Calculated properties

1. pyrrole adsorbed on amorphous HfO2 with 6.7 OH per nm², coverage 0.84 per nm², intact: r²SCAN+rVV10 (remark: one small patch, and a learned potential made the glass) shortest C-Hf bond length between adsorbate and surface 2.97 angstrom, largest Δr(C–C) upon adsorption 0.010 angstrom
2. amorphous SiO2 with 4.1 OH per nm², C atom (in C6H6N; bonded to 2 C and N) of the adsorbed product of the step OH* + aniline → NHPh* + H2O, coverage 0.69 per nm²: PBEsol ΔSCF on r²SCAN+rVV10 geometries (remark: not checked against measurements; one small patch, and a learned potential made the glass; the surface is metastable, as it has a lower form; the product may have lower forms) C 1s core-level shift relative to C bonded to N and 2 C in gas-phase aniline -0.06 eV
3. gaseous 1,3-butadiene, C atom (bonded to 2 H and C; one of 2 alike), single molecule in vacuum: RPBE ΔSCF on r²SCAN+rVV10 geometries C 1s CEBE (vs. vacuum, calibrated to one measured line) 290.05 eV, XPS chemical shift of C 1s vs. C bonded to 4 H in CH4(g) -0.79 eV
4. 7 atomic layers of Ta-terminated rocksalt TaN(111) between Os2Al3-type Ru2Al3(110) leads, stack listed bottom to top, 4:15:4 surface unit cells, maximum strain 3.2%, twist between close-packed rows of successive crystals 11° then 11°: LAK + Landauer transport (remark: the same calculation in r2SCAN missed its lab check on sharp joins of pure metals; an idealized interface) RA product 4.84 fΩ m², mean probability of electron backscattering at the interface 71.1 %, area-normalized Landauer conductance 0.1470 ×10¹⁵ S/m²
5. beta-Si3N4, As on the N site, charge +1, spin 1/2, on the N site with 3 Si at a mean 1.73 Å, about C3h symmetry, nucleus: Si with 4 N at 1.73 to 1.77 Å, 3.38 Å from the atom with the most spin, mean of 6 alike: DFT-HSE06 (remark: this charge is never the stable one; the isotropic part lacks core polarization) ²⁹Si isotropic hf coupling (Axx + Ayy + Azz)/3 2.56 MHz, axial component b of the ²⁹Si hyperfine tensor (A∥ = a + 2b) -0.47 MHz
6. dissociative (e,2e) reaction of gas-phase C2HF5 leading to neutral C2F5 and the H⁺ ion, parent molecule: pentafluoroethane: CCSD(T)//ωB97X-D3(BJ) thermochemical onset at 0 K 18.01 eV
7. clean NiSi(010) (Pnma setting, b the shortest axis), surface Ni atom (bonded to 4 Si, and to N of the adsorbate; 0.4 Å above the adsorbate-free surface's top heavy atom) beside reacted N2O (split into N2 (on Ni) and O (on Si)), adsorbed at a surface density of 0.89 × 10¹⁴ per cm²: r²SCAN+rVV10 (remark: the thin slab distorts; the surface is metastable, as it has a lower form; other products may be lower) minimum Ni–Si bond length 2.26 angstrom, maximum Ni–Si bond length 2.41 angstrom, Ni–N bond length to the adsorbate 1.85 angstrom
8. aqueous [CuF(H2O)5]⁺, octahedral, doublet: ωB97M-V/SMD//B3LYP-D4 with no outer waters Cu–F Wiberg bond index 0.27, lowest Cu–O(H2O) WBI 0.07, WBI_max(Cu–OH₂) 0.16